Computed values

compound & symmetry & case & method & mean density of states in a window of roughly ±0.4 eV centred on EF [states/eV per atom] \\
\hline
tetragonal AlGaTi & I41/amd, tetragonal & neutral antisite Ti on the Ga sublattice, 24-atom cell & MGGAC & 0.468 \\
tetragonal As2Cu4Sr & P42/mnm, tetragonal & Ag at the Cu position, 1 in 16 & r2SCAN-L & 0.236 \\